First-principles data

crystal, system, functional, remark, result
"m-Hf0.5Zr0.5O2 (110) slab in vacuum (P21/c, 8 cation layers)", "Hf and Zr in alternate planes, with 3 H2O taken up on each face per 38 Å² cell", r2SCAN+rVV10, not checked against measurements; sensitive to the arrangement of H, average nearest-neighbour bond length in cation plane 7 starting from the higher-vacuum-level face 2.136 Å; average nearest-neighbour bond length in cation plane 8 starting from the higher-vacuum-level face 2.131 Å
isolated slab with 8 metal-atom layers built from bulk ferroelectric Pca21 HfO2 in the (101) orientation, "polar axis c, at +3% biaxial strain, with 1 × (OH⁻ added on the positive face and H⁺ added on the negative face) per 39 Å² cell", r2SCAN+rVV10, not checked against measurements, mean metal–ligand bond distance ⟨d⟩ in metal layer 7 numbered from the positive polar face 2.143 Å; mean metal–ligand bond distance ⟨d⟩ in metal layer 8 numbered from the positive polar face 2.067 Å